DFT results

RPBE on r²SCAN geometries gives one impact of a neutral 50 eV Ar atom on dimerized Si(100) (2×1) with a single Cl chemisorbed on every dimer atom (incident at 55° from the normal, on a line that passes 1.76 Å from Cl 1.9 Å above the top and 0.50 Å from Cl 1.9 Å above the top, slab at 0 K) (remark: not checked against measurements; one trajectory, not a mean) a net energy change of the relaxed slab plus any departed species at rest, relative to the pristine slab and the free projectile of 4.71 eV.